DFT results

hexagonal dihafnium sulfide in No. 194, Cl incorporated on the S sublattice (ClS), 1/8 substitution
functional: GGA-PBE
remark: doubtful
density of states within about 0.4 eV of the Fermi level: 0.504 states/eV per atom